Simulation summary

According to r²SCAN+rVV10, the reaction O-Zr(NEtMe)(OH)2* + H2O → O-Zr(OH)3* + HNEtMe (co-reactant's ligand exchange; following O-H* + Zr(NEtMe)4 → O-Zr(NEtMe)3* + HNEtMe and then O-Zr(NEtMe)3* + H2O → O-Zr(NEtMe)2(OH)* + HNEtMe and then O-Zr(NEtMe)2(OH)* + H2O → O-Zr(NEtMe)(OH)2* + HNEtMe; the grafted Zr is bonded to one O and one OH of the surface) on α-cristobalite SiO2(101) with 4.9 single silanols per nm² (1.63 nm² cell) has a slab HOMO energy vs. vacuum before reaction of -5.42 eV, a pre-reaction slab LUMO (vs. vacuum) of -1.33 eV and a μz(TS) − μz(initial surface) per cell with z pointing out of the surface of 0.12 e Å.
According to r²SCAN+rVV10, the etch step F2(g) → F (on a further Ge and a further Ge) + F (on the site's neighbour Ge), with the surface's Ge-Ge parted (the first reaction of F2 near the Ge-Ge back bond of (*Ge)2(*GeH)GeF) on dimerized Ge(100)-(2×1) with one terminal Ge-H bond per dimer atom (supercell cross-section 1.28 nm²) (remark: its k-points omit Γ, so the gap may be too wide) has a slab HOMO energy vs. vacuum before the reaction step of -5.22 eV and an E_LUMO (slab, before reaction, vs. vacuum) of -3.83 eV.
At the r²SCAN+rVV10 level, the etch step (*N)2Si(OH)2 + HF(g) → (*N)SiF(OH)2 + *NH (HF breaking the Si-N back bond; once the site has reacted with 1 H2O; the site also has a dative bond to *NH2) on β-Si3N4(0001) with 6.0 NH2 and 6.0 NH per nm² (1.50 nm² cell) shows a slab HOMO energy vs. vacuum before the reaction step of -4.41 eV, an E_LUMO (slab, before reaction, vs. vacuum) of -0.59 eV and a change in the slab's outward dipole per simulation cell on going from the unreacted surface to the saddle point of -0.03 e Å.
At the r²SCAN+rVV10 level, the reaction Si2Cl6 → SiCl3* + SiCl3* (dissociative adsorption; SiCl3 = trichlorosilyl) on bare GaN(10-10) (slab area 0.99 nm² per cell) shows a slab HOMO energy vs. vacuum before reaction of -5.87 eV, a pre-reaction slab LUMO (vs. vacuum) of -3.95 eV, an E_HOMO − E_vac of the slab after the reaction step with any gaseous product removed of -5.94 eV and a vacuum-referenced LUMO level of the slab after the step and desorption of any gaseous product of -3.97 eV.
At the r²SCAN+rVV10 level, the reaction SnCl3* + H* → SnCl2* + HCl(g) (elimination from an adsorbed fragment; the group's Cl leaves with the other site's H, and its Sn atom bonds to that site) at two bonded surface atoms (Ge-SnCl3 and Ge-H) on Si(110) with all other surface sites terminated by H (slab area 1.25 nm² per cell) (remark: its k-points omit Γ, so the gap may be too wide) shows a slab HOMO energy vs. vacuum before reaction of -6.27 eV, a pre-reaction slab LUMO (vs. vacuum) of -4.26 eV, an E_HOMO − E_vac of the slab after the reaction step with any gaseous product removed of -5.96 eV and a vacuum-referenced LUMO level of the slab after the step and desorption of any gaseous product of -4.48 eV.
At the r²SCAN+rVV10 level, the etch step (*NH)(*O)Si(OH)2 + H2O(g) + H2O(g) → (*O)Si(OH)3 + *NH2 + H2O(g) (H2O breaking the Si-N back bond, with a second H2O as the proton's relay; once the site has reacted with 1 H2O) on amorphous Si₂N₂O surface with 1.7 NH₂/nm², 3.4 OH/nm² and 3.4 NH/nm² (Si site with initial Si-O bond lengths of 1.62, 1.63 and 1.66 Å and Si-N of 1.71 Å, cleavage of the 1.71 Å bond, 1.18 nm² surface cell) (remark: its edge-sharing tetrahedra may be unusually reactive; one patch of a glass that a learned potential made; one site of one small amorphous model; the surface is metastable, as it has a lower form) shows an E_HOMO − E_vac of the slab (after the step, any gaseous product desorbed) of -5.46 eV, a vacuum-referenced energy of the slab's lowest unoccupied state after reaction and desorption of any volatile product of -1.10 eV and an outward dipole difference per cell, μ_final − μ_initial, between the surfaces after and before the step, with any gaseous product desorbed of -0.12 e Å.
At the r²SCAN+rVV10 level, the reaction O-H* + Si2H6 → O-SiH3* + SiH4 (first ligand exchange) on monoclinic HfO₂(1̄11) hydroxylated to 2.3 terminal OH/nm² and 2.3 bridging OH/nm² (slab area 1.31 nm² per cell) shows a slab HOMO energy vs. vacuum before reaction of -7.02 eV, a pre-reaction slab LUMO (vs. vacuum) of -2.18 eV, an E_HOMO − E_vac of the slab after the reaction step with any gaseous product removed of -7.12 eV and a vacuum-referenced LUMO level of the slab after the step and desorption of any gaseous product of -2.30 eV.
At the r²SCAN+rVV10 level, a neutral As atom on N's site in H-covered AlN(000-1) (H on three top atoms in four, 1.00 nm² cell) (remark: includes a rearrangement of the surface; its k-points omit Γ, so the gap may be too wide) shows a highest occupied level of the slab (with As in the third atomic layer, relative to vacuum) of -3.78 eV, a lowest unoccupied level of the slab (with As in the third atomic layer, relative to vacuum) of -0.76 eV, a highest occupied level of the slab (with As in the fifth atomic layer, relative to vacuum) of -3.32 eV and a lowest unoccupied level of the slab (with As in the fifth atomic layer, relative to vacuum) of -0.65 eV.
According to r²SCAN+rVV10, a neutral Sb atom on N's site in bare AlN(112̄0) (slab area 1.07 nm² per cell) (remark: includes a rearrangement of the surface; its k-points omit Γ, so the gap may be too wide) has a highest occupied level of the slab (with Sb in the fifth atomic layer, relative to vacuum) of -4.80 eV and a lowest unoccupied level of the slab (with Sb in the fifth atomic layer, relative to vacuum) of -2.10 eV.
According to r²SCAN+rVV10, the etch step ClF3(g) → ClF2 (near the surface, with no covalent bond to it) + F (on 3 Mo), where the ClF2 is held as an anion (ClF3 breaking its Cl-F bond) on monolayer MoS₂ with one in 16 top-layer S atoms missing (supercell cross-section 1.40 nm²) (remark: its k-points omit Γ, so the gap may be too wide) has a slab HOMO energy vs. vacuum before the reaction step of -6.07 eV and an E_LUMO (slab, before reaction, vs. vacuum) of -4.85 eV.
According to r²SCAN+rVV10, a neutral In atom on Si's site in 2×1-reconstructed, hydrogen-passivated silicon (001) surface under −3.0% epitaxial strain (slab area 2.22 nm² per cell) (remark: its k-points omit Γ, so the gap may be too wide) has a highest occupied level of the slab (with In in the third atomic layer (between the dimer rows), relative to vacuum) of -4.84 eV, a lowest unoccupied level of the slab (with In in the third atomic layer (between the dimer rows), relative to vacuum) of -4.62 eV, a highest occupied level of the slab (with In in the third atomic layer (under a dimer row), relative to vacuum) of -4.90 eV and a lowest unoccupied level of the slab (with In in the third atomic layer (under a dimer row), relative to vacuum) of -4.68 eV.
At the r²SCAN+rVV10 level, the etch step (*C)3Si• + CH2F2(g) → (*C)3SiF + CH2F(g) (the dangling bond taking F from CH2F2) on 4H-SiC(0001) surface with each topmost Si atom terminated by one H atom (supercell cross-section 0.98 nm²) (remark: on the hexagonally stacked one of this polytype's two terraces) shows a slab HOMO energy vs. vacuum before the reaction step of -5.37 eV, an E_LUMO (slab, before reaction, vs. vacuum) of -3.63 eV and a change in the slab's outward dipole per simulation cell on going from the unreacted surface to the saddle point of 0.32 e Å.
At the r²SCAN+rVV10 level, the etch step *AsH2 + *AsH → *As + AsH3(g) (AsH3 forming from AsH2 and a neighbouring AsH; once the site has reacted with 3 HBr) on bare (110)-oriented GaAs substrate (supercell cross-section 1.35 nm²) (remark: its k-points omit Γ, so the gap may be too wide; the product's form varies between like surfaces) shows an E_HOMO − E_vac of the slab (after the step, any gaseous product desorbed) of -6.06 eV and a vacuum-referenced energy of the slab's lowest unoccupied state after reaction and desorption of any volatile product of -4.46 eV.
According to r²SCAN+rVV10, the reaction H2O(g) → OH* + H* (dissociative adsorption) at facing atoms of two dimer rows (bare Si and bare Si) on clean Si(001)-2×1 (2.36 nm² cell) (remark: its k-points omit Γ, so the gap may be too wide) has a slab HOMO energy vs. vacuum before reaction of -5.35 eV and a pre-reaction slab LUMO (vs. vacuum) of -4.77 eV.
At the r²SCAN+rVV10 level, the reaction H2Se(g) → SeH* + H* (dissociative adsorption; SeH goes to the Al atom and H to the As atom) at two bonded surface atoms (bare Al and bare As) on clean AlAs(110) (1.36 nm² cell) (remark: its k-points omit Γ, so the gap may be too wide) shows a slab HOMO energy vs. vacuum before reaction of -5.81 eV and a pre-reaction slab LUMO (vs. vacuum) of -3.96 eV.
At the r²SCAN+rVV10 level, the etch step *Zr + *OH + HI(g) → *Zr-I + H2O(g) (HI turning OH into H2O) on m-ZrO₂(001) with a bridging OH density of 7.5 nm⁻² (supercell cross-section 1.07 nm²) shows a slab HOMO energy vs. vacuum before the reaction step of -7.10 eV, an E_LUMO (slab, before reaction, vs. vacuum) of -2.71 eV and a change in the slab's outward dipole per simulation cell on going from the unreacted surface to the saddle point of -0.13 e Å.
According to r²SCAN+rVV10, the reaction Bi(CH3)3(g) → Bi(CH3)2* + CH3* (dissociative adsorption; Bi(CH3)2 goes to the P atom and CH3 to the In atom) at two bonded surface atoms (bare In and bare P) on clean InP(110) (1.47 nm² cell) (remark: its k-points omit Γ, so the gap may be too wide) has a slab HOMO energy vs. vacuum before reaction of -5.61 eV and a pre-reaction slab LUMO (vs. vacuum) of -3.66 eV.
At the r²SCAN+rVV10 level, the etch step *PH2 + *PH → *P + PH3(g) (PH3 forming from PH2 and a neighbouring PH; once the site has reacted with 3 HF) on bare GaP(110) (1.25 nm² cell) (remark: its k-points omit Γ, so the gap may be too wide; the initial surface may have a lower form) shows a slab HOMO energy vs. vacuum before the reaction step of -5.99 eV and an E_LUMO (slab, before reaction, vs. vacuum) of -4.10 eV.